Simulation summary

Compound; Symmetry; Case; Functional; Remark; Result
reaction Al(dmap)(CH3)* → Al(CH3)* + dmap* on Cu(111); -; dmap: 1-dimethylamino-2-propoxide; RPBE//rev-vdW-DF2; "the saddle has no imaginary mode on a rigid slab; DFT didn't follow the whole path"; forward barrier E_a,fwd, referenced to the adsorbed reactant 1.95 eV
wet-etch step in which NH3 in water breaks the Ge-Si bond of the SiGe cluster model GeH2(SiH3)-SiH3; -; extra explicit H2O: 3, etchant: 1 mol/L, pathway: direct, no adduct; B3LYP-D4/C-PCM; "this method missed its lab check; ωB97M-V's barriers for Ge and SiGe are far above those from measured etch rates"; free energy difference at 25 °C between the two points that fix the ωB97M-V barrier (upper minus lower) 170.2 kJ mol⁻¹
gaseous AgS⁺; -; triplet, cation of: silver monosulfide; ωB97X-D3(BJ); -; "ZPE correction 0.015 eV; harmonic wave number ν̃_harm 244 cm^-1"
*COOH → *COH + *O over Mo(110); -; -; optB88-vdW//rev-vdW-DF2; not checked against measurements; Δ_rE for separately adsorbed species -1.50 eV
one Mg atom on free-standing pristine monolayer 1H-NbS2; -; at the transition state for passing through; rev-vdW-DF2; -; sheet distortion energy (E_dist) 4.95 eV
SiBr3CH3 adsorbed on Si-terminated hexagonal MoSi2(10-11); -; -; detailed balance with unit sticking on optB88-vdW//rev-vdW-DF2; the same calculation in rev-vdW-DF2 missed its lab check on binding energies; "log10 k_des (s⁻¹) at 200 °C 10.4; log10 k_des (s⁻¹) at 300 °C 11.4; log10 k_des (s⁻¹) at 400 °C 12.1"
wurtzite GaN alloyed with Y at 33.3% of the cation sites; -; (0001) film biaxially strained by -1%, one Ga32Y16N48 SQS, P reversal in 48 f.u., lowest path found, path unconstrained; DFT (PBEsol); not checked against measurements; ferroelectric switching energy barrier 49.7 meV per formula unit
baddeleyite-type HfO2; -; Ti interstitial, charge -1, spin 1/2, about C1 symmetry, nucleus: Ti with 6 O at 2.05 to 2.64 Å and 3 Hf at 2.51 to 2.79 Å, part of the defect and with the most spin; PBEsol on HSE06 geometries; "transition-metal guests' couplings missed their lab check; the orbital term is left out, and may be large"; A_dip(⁴⁷Ti) (A∥ = A_iso + 2A_dip) -10.0 MHz
tetragonal (P42/nmc) HfO2 co-doped with 12.5 at.% La and 12.5 at.% Ta (cation basis); -; zero external stress, random alloy modelled by one Hf24La4Ta4O64 SQS; DFT-LDA; "not checked against measurements; the tetragonal cell is distorted, and is tetragonal only on average"; mean high-frequency relative permittivity 5.27
single Mn adatom on a free-standing pristine 1T-ZrS2 monolayer; -; saddle-point geometry for through-sheet diffusion; r2SCAN+rVV10; -; "atom–sheet distance, measured from the sheet's mid-plane 0.00 Å; Bader charge of Mn 0.78 e; Hirshfeld atomic spin moment, Mn 3.58 μ_B; spin moment of the whole cell (N↑ − N↓) 3 μ_B; nearest-neighbour Mn–S distance 2.31 Å; nearest-neighbour Mn–Zr distance 2.60 Å"
rutile (O2Ti); -; complex of the H interstitial and the H interstitial, charge +1, spin 1/2, about C1 symmetry, nucleus: Ti with 6 O at 1.87 to 2.03 Å, 2.87 Å from the atom with the most spin; r2SCAN on HSE06 geometries; "hardly checked against measurements for such a metal; this charge is never the stable one; much of the isotropic part may be the PAW potential's error; the orbital term is left out, and may be large; in a test radical the isotropic part was over 25% off the all-electron value"; A_iso(⁴⁷Ti) 1.37 MHz
the gas-phase dissociation In(OiPr)3 → In(OiPr)2 + OiPr; -; -; B2GP-PLYP-D3(BJ)//ωB97X-D3(BJ); not checked against measurements; ΔE_diss(0 K) 3.16 eV
bare NiAl(110); -; "N atom (bonded to 2 C and Zr; one of 2 alike) of intact adsorbed Zr(NMe2)4, coverage 1.08 per nm²"; RPBE ΔSCF on r2SCAN+rVV10 geometries; "not checked against measurements; the hole is probably overscreened in this small cell"; ΔE_B(N 1s) relative to N bound to 2 C and Zr in TDMAZr vapor, vacuum-referenced by adding the adsorbate-free surface's work function -0.08 eV
P at the Σ7 (21-30)[0001] symmetric tilt grain boundary in hcp Ru; -; substitutional (Ru replaced), solute loading 3.28 atoms per nm²; PBEsol + Landauer transport; "the same calculation in r2SCAN missed its lab check on pure metals' clean boundaries; the solute changed the boundary's structure; may not be converged"; "ΔRA relative to the clean boundary 0.243 fΩ m²; specific resistance 0.823 fΩ m²; mean probability of electron backscattering at the interface 54.5 %; ballistic Landauer conductance per unit area 0.6628 ×10¹⁵ S/m²"
bcc W(110) / D513 Ni2Al3(11-20) junction; -; listed bottom to top, common cell with 9:2 surface unit cells, peak strain 1.6%, successive crystals' close-packed directions rotated 12°; LAK + Landauer transport; "the same calculation in r2SCAN missed its lab check on sharp joins of pure metals; an idealized interface"; "specific resistance 3.48 fΩ m²; average reflection probability R for electrons incident from the lower W side 72.3 %; average reflection probability of electrons arriving from the overlying Ni2Al3 64.7 %; ballistic Landauer conductance per unit area 0.1966 ×10¹⁵ S/m²"
NH2/NH-terminated β-Si3N4(0001) (6.0 NH2/nm², 6.0 NH/nm²); -; "etch step (*N)2ZrF2 + H2O(g) → (*N)ZrF2(OH) + *NH (H2O breaking the Zr-N back bond; once the site has reacted with 1 HF; Zr in place of the reacting Si atom; the site also has a dative bond to *NH; the site also has a dative bond to *NH2), simulation cell of 1.50 nm²"; rev-vdW-DF2//r2SCAN+rVV10; r2SCAN+rVV10 missed its lab check on barriers; "barrier height ΔE‡ above the adsorbed pre-reaction complex 1.33 eV; E(TS) − E(separated reactants) 0.74 eV; back-reaction barrier 1.37 eV"
4H-SiC; P63mc; As on Si's site next to a vacancy of Si, in the lowest form on its migration path; r2SCAN meta-GGA; "a rival form or path lies close; not checked against measurements"; "V_rel (q = -2, E_F = VBM) 5.7 Å3; relaxation volume at charge -2, Fermi level at the bottom of the conduction band 5.0 Å3"
H scission step BHOC(CH3)(CHC(CH3)(O))* → BOC(CH3)(CHC(CH3)(O))* + H* on the (0001) facet of Co; -; -; rev-vdW-DF2; -; "length of the breaking B-H bond in the transition state 1.92 Å; ν_imag of the transition state (magnitude, slab frozen) 604 cm^-1; transition-state net Bader charge of the adsorbate -0.80 e; zero-point energy correction to the forward activation energy -0.10 eV"
bixbyite In2O3; -; complex of C replacing O and a missing O atom, charge +1, spin 1/2, about C1 symmetry, nucleus: O with 4 In at 2.12 to 2.26 Å, 2.92 Å from the atom with the most spin; r2SCAN on HSE06 geometries; this charge is never the stable one; "nuclear quadrupole coupling constant of ¹⁷O 1.78 MHz; spin density integrated over the atom's Voronoi cell 0.051 electrons"
amorphous SiO2 with 4.1 OH per nm²; -; "reaction O-H* + MoOF4 → O-MoOF3* + HF at a full inhibitor layer of (dimethylamino)trimethylsilane (bound by SiMe3(NMe2) + H* → SiC3H9* + C2H7N; 2.8 per nm²), 1.45 nm² cell"; HSE06-D3(BJ)//r2SCAN+rVV10; "not checked against measurements; one patch of a glass that a learned potential made; the slab has a lower form"; "reaction energy from the separated reactants to the adsorbed products 0.17 eV; E(separated products) − E(separated reactants) 0.17 eV"
initially bare amorphous InGaZnO4, after adsorbing 1.7 HF per nm²; -; 1.16 nm² cell; HSE06//r2SCAN+rVV10; "a rebuilt layer, which a real surface needn't reach; one patch of a glass that a learned potential made"; "HOMO level of the slab's upper half relative to vacuum -7.58 eV; vacuum-referenced CBM projected on the upper half of the slab -4.45 eV"
wurtzite Al0.67Sc0.33N with Ga on 8.33% of the cation sites; -; (0001) film at -1% biaxial strain, one quasi-random Al28Sc16Ga4N48 cell; r2SCAN+rVV10; -; "average Born effective charge of N perpendicular to the c axis -2.76 e; mean Z*_33 of N (3 ∥ c) -2.90 e"
AlMe3 adsorbed on GaN(0001), with OH on three in four of the top Ga atoms and H2O on the rest; -; coverage 0.95 per nm², reacted: split into AlCH3 (on O) and C2H6 (unbound), 2 Al-C bonds opened and 1 C-C bond formed; r2SCAN+rVV10; "not checked against measurements; electrons probably enter the slab's conduction band, so it's sensitive to the cell and method; the slab has an unscreened polarization field; counts from the monomer, though the vapour can be largely dimers; the surface is metastable, as it has a lower form; other products may be lower"; adsorption energy of the reacted state relative to the gas-phase molecule (negative if exothermic) -1.40 eV
isolated neutral Br–Hf atom pair; -; lowest-energy electronic solution found, head-on encounter, energy as E_CM; scalar-relativistic CCSD(T); not checked against measurements; "minimum interatomic separation R_min in a collision at 300 eV 0.914 Å; minimum interatomic separation R_min in a collision at 1000 eV 0.675 Å"